Computed values

According to r2SCAN, interstitial H in amorphous In-Mg oxide (In:Mg = 5:1) (mean over sites) (remark: a learned potential made the glass; not checked against measurements) has a lowest single-hop barrier for proton transfer to another O, charge +1 of 0.59 eV.
According to r2SCAN+rVV10, a shorted capacitor of tetragonal (P4mm) KNbO3 (001) between VN(001) electrodes (17 cation planes thick, ending in KO, rock-salt VN strained to fit the film, started as one domain, polarity named as it started) (remark: not checked against measurements; the film split into two opposed domains, so its polarization and field are only means; carriers spilled into the film in r2SCAN+rVV10, so barriers and fields reflect a pinned band edge, not the interface) has a Pz(E = 0) of the mid-film structure of 4.9 μC/cm².
According to r2SCAN ΔSCF, an O atom (neighbours Zn at 1.90 Å (which has 4 O), Zn at 1.91 Å (3 O), Zn at 1.94 Å (4 O), Zn at 2.07 Å (4 O); 3.23 Å from the defect) at an O vacancy holding two H (charge 0; as two H on metals; the missing O was bonded to 1 Ga and 3 Zn; nearest metals Ga at 1.8 Å, Zn at 2.0 Å, Zn at 2.7 Å, Zn at 2.8 Å and Zn at 3.1 Å) in amorphous Ga-Zn mixed oxide with a molar Ga-to-Zn ratio of 1:5 (remark: not checked against measurements; a learned potential made the glass) has an O 1s core-level binding energy shift relative to the O average in the defect-free film of 0.02 eV.
At the ωB97M-V/C-PCM//B3LYP-D4 level, the aqueous oxidation of the Si-H bond of SiH(GeH3)(OH)-H (a cluster model of SiGe) by peracetic acid (3 further explicit waters, etchant at 1 mol/L, multistep oxidation) (remark: this method missed its lab check; in ωB97M-V/SMD it lies below a neighboring minimum, so is no barrier from that side) shows a first transition-state Gibbs energy referenced to infinitely separated reactants (silicon–oxygen bond formation and 2 hydrogen transfers, 25 °C) of 75.7 kJ/mol and a relative Gibbs energy of TS2 (2 H transfers, 25 °C, separated reactants = 0) of 73.9 kJ/mol.
At the r2SCAN+rVV10 level, Zn_6 cluster on the clean RuO2(110) surface (lowest-energy isomer identified, without surface reaction) (remark: this method missed its lab check; the slab's magnetism may be an artefact; a cluster changed between flat and heaped in this method) shows an energy gain per atom on clustering of isolated adatoms (positive if clustering is favourable) of 0.60 eV, an E_(N−1) + E1 − EN (adsorbed clusters and isolated adatom) of 0.66 eV, an E/atom above the bulk metal of -0.19 eV, an average binding energy per atom of the supported cluster, free-atom reference (positive = bound) of 1.88 eV, a dissociation energy into adsorbed 4-atom and 2-atom clusters of -0.11 eV and a dissociation energy into adsorbed 3-atom and 3-atom clusters of 0.49 eV.
According to r2SCAN with a full core hole, an O atom (neighbours Ga at 1.95 Å (which has 4 O), Ga at 1.98 Å (5 O), Ga at 2.01 Å (5 O), Ga at 2.27 Å (5 O); 3.87 Å from the defect) at an O vacancy (charge +2; the missing O was bonded to 1 In and 2 Ga; nearest metals Ga at 2.4 Å, Ga at 2.6 Å, In at 2.6 Å, In at 3.0 Å and Ga at 3.1 Å) in amorphous In-Ga oxide (In:Ga = 1:5) (1 eV broadening, energy scale calibrated to ZnO's measured peak) (remark: not checked against measurements; a learned potential made the glass; includes a lasting rearrangement of the glass) has an absolute height of the 1st of 3 peaks in the oxygen K-edge absorption spectrum of 1.43 Mb, an absolute height of the 2nd of 3 peaks in the oxygen K-edge absorption spectrum of 0.66 Mb and an oxygen K-edge X-ray absorption cross section at peak 3 of 3 of 0.43 Mb.
According to PBEsol on HSE06 geometries, a pair made of a N substitutional on O and a Ga substitutional on Al in alpha-Al2O3 (charge +2, spin 1/2, about C1 symmetry, nucleus: N with 1 O at 1.44 Å and 3 Al at 1.96 to 2.10 Å, part of the defect and with the most spin) has a ¹⁴N isotropic hyperfine coupling constant of 21.3 MHz, a nitrogen-14 anisotropic hyperfine parameter (A∥ − a)/2 of 33.9 MHz, a ¹⁴N nuclear quadrupole coupling constant of -6.95 MHz and a spin density integrated over the atom's Voronoi cell of 0.632 electrons.
At the r2SCAN+rVV10 level, the reaction N-SiH(NH2)2* + NH3 → N-Si(NH2)3* + H2 (co-reactant's ligand exchange; following N-H* + SiH2Cl2 → N-SiH2Cl* + HCl and then N-SiH2Cl* + NH3 → N-SiH2(NH2)* + HCl and then N-SiH2(NH2)* + NH3 → N-SiH(NH2)2* + H2; the grafted Si is bonded to one NH of the surface) on β-Si3N4(0001) with respective NH2 and NH surface densities of 6.0 and 6.0 nm⁻² (simulation box cross-sectional area: 1.50 nm2) shows an E_HOMO (slab, vs. vacuum, before reaction) of -4.58 eV, a slab LUMO energy relative to vacuum before the reaction step of -0.72 eV and a change in the slab's outward dipole per supercell on going from the initial surface to the saddle point of 0.21 e Å.
According to r2SCAN, an O atom (bonded to 2 Ga and 2 Zn; to 2 Ga and 1 Zn without the defect; 3.91 Å from the defect) at interstitial H (charge -1; as a hydroxyl; nearest metals Zn at 2.5 Å, Ga at 2.5 Å, Zn at 2.6 Å, Ga at 2.8 Å and Ga at 3.0 Å) in amorphous Ga-Zn mixed oxide with a molar Ga-to-Zn ratio of 5:1 (remark: not checked against measurements; a learned potential made the glass; metals trap two of the electrons; without the cell's charged background, about 0.2 eV higher per unit of positive charge; with the core hole its sign may differ) has an initial-state contribution to the O 1s binding energy shift from the average over O atoms in the defect-free film of 0.53 eV and an initial-state O 1s core-level binding energy shift relative to the same atom in the defect-free structure of 0.80 eV.
At the r2SCAN+rVV10//rev-vdW-DF2 level, CH3CHNCH3* → CH3CNCH3* + H* on the Al-terminated Ni2Al3(10-11) surface (remark: not checked against measurements) shows an energy of reaction with all species adsorbed separately of -0.04 eV.
At the r2SCAN+rVV10 level, one N2 molecule in amorphous HfAl2O5 (at one cell's bottleneck, centred 1.89 Å from the nearest atom of the undisturbed glass, closest contact N to O 2.03 Å) (remark: not checked against measurements; a learned potential made the glass; for the intact gas, which may also react with the glass; the gas reacts beyond the saddle; the gas is partly an ion, which semilocal DFT favours; a lower path may be missing) shows an Ea for permeation (highest transition state on the easiest route through the glass vs. the free gas) of 5.42 eV, a diffusion activation energy ED (maximum along the most favourable pathway through the glass, measured from the most stable site) of 4.77 eV and a ZPE correction to the permeation barrier of 0.10 eV.
According to r2SCAN+rVV10//rev-vdW-DF2, the reaction Al(CH3CH(CH2)CH3)2(Cp)* → Al(CH3CH(CH2)CH3)(Cp)* + CH3CH(CH2)CH3* on Al-terminated NiAl(100) (remark: the same calculation in rev-vdW-DF2 missed its lab check; a bond is so stretched that an adsorbate may be little more than its pieces; an adsorbate's ring lies on the surface, and has nearly left its metal) has a forward activation barrier from the adsorbed reactant of 0.59 eV.
According to r2SCAN, an O atom (bonded to 1 In and 2 Ga; 3.63 Å from the defect) at an O vacancy holding two H (charge +2; as one H on metal and a hydroxyl; the missing O was bonded to 1 In and 2 Ga; nearest metals Ga at 1.8 Å, In at 2.2 Å, Ga at 2.5 Å, Ga at 3.4 Å and Ga at 3.8 Å) in a-InGaZnO (In:Ga:Zn = 2:3:1) (remark: not checked against measurements; a learned potential made the glass; without the cell's charged background, about 0.2 eV higher per unit of positive charge; with the core hole its sign may differ) has an initial-state contribution to the O 1s binding energy shift from the average over O atoms in the defect-free film of 0.44 eV and an initial-state O 1s core-level binding energy shift relative to the same atom in the defect-free structure of 0.29 eV.
According to harmonic transition-state theory on RPBE//rev-vdW-DF2, the reaction Hf(cyclo[C(CH2)CHCHCHCH])* → Hf* + cyclo[C(CH2)CHCHCHCH]* on Hf/N-terminated HfN(100) (remark: DFT didn't follow the whole path) has a log10 of the rate constant of the forward reaction in s⁻¹ at 200 °C of -9.2, a log10 of the rate constant of the forward reaction in s⁻¹ at 300 °C of -5.4, a log10 of the rate constant of the forward reaction in s⁻¹ at 400 °C of -2.6 and a common logarithm of the rate constant of the back reaction in s⁻¹ per site, at 300 °C and unit coverages of 7.8.
At the r2SCAN level, an O atom (neighbours Zn at 1.99 Å (which has 4 O), In at 2.10 Å (5 O), In at 2.20 Å (5 O), In at 2.38 Å (5 O); 3.97 Å from the defect) at an O vacancy (charge +2; the missing O was bonded to 4 In; nearest metals In at 2.2 Å, In at 2.2 Å, In at 2.4 Å, In at 2.4 Å and In at 3.0 Å) in amorphous In-Zn mixed oxide with a molar In-to-Zn ratio of 5:1 (remark: not checked against measurements; a learned potential made the glass; without the cell's charged background, about 0.2 eV higher per unit of positive charge; with the core hole its sign may differ) shows an initial-state contribution to the O 1s binding energy shift from the average over O atoms in the defect-free film of 0.75 eV and an initial-state O 1s core-level binding energy shift relative to the same atom in the defect-free structure of 0.46 eV.
According to HSE06, Fe_Ga with added H near the a-HfO2/a-InGaZnO4 interface (2.9 Å into the a-InGaZnO4 from interface 1) (remark: one site in one model) has a spin-only total magnetic moment of the supercell, charge state +1 of 5 Bohr magnetons and a max. Hirshfeld spin per atom (Fe, q = +1) of 4.18 Bohr magnetons.
According to DD-PBE0 on HSE06 geometries, Sc on Hf's site next to a vacancy of O in HfO2 (Pca21) (charge +2, spin 1/2, on the O site with 3 Hf at a mean 2.10 Å, about C1 symmetry, nucleus: Sc with 6 O at 2.05 to 2.26 Å, part of the defect, 2.26 Å from the atom with the most spin) (remark: not checked against measurements; the electron may be partly the host's own; the sign means little, as η is near 1) has a ⁴⁵Sc quadrupolar coupling constant CQ of -32.6 MHz.
At the PBEsol level, the band of the Mo-O stretch of O bonded to Mo (one mode per cell) at the reacting site after the step O-MoOCl3* + H2O → O-MoOCl2(OH)* + HCl (earlier: MoOCl4 binds at O-H and loses Cl as HCl) on α-cristobalite SiO2(101) with 4.9 single silanols per nm² (1.6 nm² cell) (remark: not checked against measurements; the product may have lower forms) shows an infrared intensity per cell for polarization perpendicular to the surface of 39 km/mol.
At the LAK on r2SCAN geometries level, an O atom (bonded to 1 Ga and 2 Zn; 3.38 Å from the defect) at interstitial H (charge -1; as H on metal; nearest metals Zn at 1.7 Å, Zn at 1.7 Å, Zn at 2.6 Å, Ga at 2.7 Å and Zn at 2.7 Å) in amorphous Ga-Zn mixed oxide with a molar Ga-to-Zn ratio of 1:2 (remark: such values missed their lab check; a learned potential made the glass; usually not the lowest form at this charge) shows a C_Q(¹⁷O) of 4.59 MHz.
At the r2SCAN+rVV10 level, one NO molecule in porous organosilicate glass (SiCOH) with a CH3:Si ratio of 2:3 (Si27C18O45H54 model) (lowest-energy interstitial site of one cell, centre 2.43 Å from the nearest pristine host atom, shortest contact with the host O···H 2.72 Å) (remark: not checked against measurements; the glass is a bond-switching model; the search can miss sites where the gas takes an electron or reacts) shows a gas insertion energy E_ins (w.r.t. the free gas, negative for binding) of -0.23 eV and a ZPE correction to the solution energy of 0.02 eV.
According to r2SCAN+rVV10, the removal of one surface atom as CoO(g) on pristine CoSi2(111) slab with Si-Co-Si trilayer termination after O adsorption at 8.2 per nm² (periodic surface cell, 1.10 nm² in area) (remark: not checked against measurements; a rebuilt layer, which a real surface needn't reach; an upper bound) has an energy of removal at the most favourable site found, using surface ligands where any are needed of 8.07 eV.
At the DLPNO-CCSD(T)/CBS//B3LYP-D4 plus ωB97M-V/SMD solvation level, Si nitride Si-N scission by HF (SiF3-NHSiH3 cluster, aqueous phase) (associative alternative to the lowest reaction path identified, at 1 M etchant with 4 more explicit waters) (remark: this method missed its lab check; ωB97M-V's Si-N barriers are far below those from measured etch rates) shows an overall free-energy barrier ΔG‡ (25 °C, largest climb from the reactants or any earlier minimum) of 47.4 kJ/mol.
According to HSE06, H_i near the interfaces of ZrO2 with a SiO2 interlayer on Si(001) (in amorphous ZrO2, 2.0 Å away from interface 3, the second interface between SiO2 and ZrO2, in charge state +1 bonded to 1 O, in charge state -1 to 2 Zr) (remark: one site in one model; not converged with the cell's size; its depth differs with its charge; this method missed its lab check) has a thermodynamic charge-state transition energy (+1/-1) from the top of the silicon valence band of 0.49 eV, an energy from the +1/-1 defect level up to the conduction band minimum of silicon of 0.64 eV, a +1/-1 trap level above the valence band edge of amorphous ZrO2 of 3.75 eV, a (+1/-1) charge transition level below the CBM of amorphous ZrO2 of 1.31 eV, a +1/-1 trap level above the valence band edge of amorphous SiO2 of 4.34 eV and a (+1/-1) charge transition level below the CBM of amorphous SiO2 of 3.14 eV.
According to rev-vdW-DF2, subsurface interstitial O under the stepped Ir(211) surface (1.4 O atoms/nm², most stable site up to 2.15 Å deep) (remark: this method missed its lab check on pure metals) has an O absorption energy relative to H2O(g) − H2(g) (negative if exothermic) of 3.65 eV and an E − E(O on surface) of 3.88 eV.